1. Cs2I6LiRu (P-3m1): HSE06 calculated direct band gap 1.77 eV
2. Ga3LiMg5 (P6_3/mcm): r2SCAN shear modulus μ 17 GPa, Young's modulus 46 GPa
3. CrTe4Ti (C2/m): r2SCAN+rVV10 E_f -0.59 eV/atom
4. Bi2FeZr6 (P-62m): r2SCAN B0 104 GPa
5. Mg2RhGe (F-43m): r2SCAN total magnetic moment per atom 0.00 μ_B/atom
6. Co3La4O9 (Pnma): r2SCAN calculated bandgap energy 1.30 eV
7. (210) HfPtSi surface (Pnma): LDA surface energy σ 2.13 J m-2
8. (201) Ag5AlMg2 surface (Pbam): r2SCAN (remark: on (201), next to Ag) dissociative adsorption barrier of gas-phase H2 (r2SCAN) 1.028 eV, r2SCAN saddle-point energy for H2 dissociation 1.03 eV
9. (010) AsCo2Sn surface (P2_1/c): RPBE (remark: on (010), next to Co) dissociation barrier of adsorbed H2 (RPBE) 0.04 eV, RPBE dissociative adsorption energy of H2 (adjacent fragments) -0.10 eV
10. Ga5La3O14Sn (P321): HSE06 with spin-orbit coupling where it matters, over all directions me* 0.42 m_e
11. Cu2Se2SiTe2Zn (C2), Co substituting for Zn (Co_{Zn}): the study of a defect (r2SCAN, against HSE06's band edges) defect formation energy for a midgap Fermi level, minimized over the allowed atomic chemical potentials 0.54 eV
12. (110) Mo4W5 surface (I4/mmm), slab: large: r2SCAN C adsorption energy (r2SCAN) 1.07 eV, O adsorption energy (r2SCAN) -1.95 eV, r2SCAN-calculated ΔΔE_ads(C − O) 3.02 eV
13. Cu32O (Pm-3m), non-spin-polarized: r2SCAN E_f 0.00 eV/atom
14. (10-12) Co3IrSc2 surface (P6_3/mmc): r2SCAN WF 3.62 eV
15. Sc4SnTe3 (I4/mmm): r2SCAN+rVV10 shear modulus μ 40 GPa, Young's modulus 100 GPa
16. Mg3Se2Te (P-3m1): r2SCAN+rVV10 E_f -1.28 eV/atom
17. (11-20) Ba3O6Se surface (R-3): DD-RSH-CAM, as a correction to r2SCAN (remark: about 1.2 eV less on a face of like energy) electron affinity (EA) from the DD-RSH-CAM hybrid functional 0.72 eV, DD-RSH-CAM ionization potential of the most stable surface 7.20 eV
18. NiP4Si3 (I-42m): r2SCAN total magnetic moment per atom 0.00 μ_B/atom
19. Hf7O32RuZn16 (C2/m): r2SCANh calculated bandgap energy 1.99 eV
20. PuNi3-type Ir3Y: r2SCAN E_f -0.64 eV/atom
21. chalcopyrite-ordered AsGa2Sb: r2SCAN+rVV10 volume per atom 25.3 A^3/atom
22. Ca2Mn2As2O (C2/m): r2SCAN calculated direct band gap 1.12 eV
23. CuF5Rb2 (P4/mmm): r2SCAN calculated direct band gap 1.36 eV
24. (0001) NiTe4Zr2 surface (P-3m1): r2SCAN+rVV10 surface energy σ 0.19 J m-2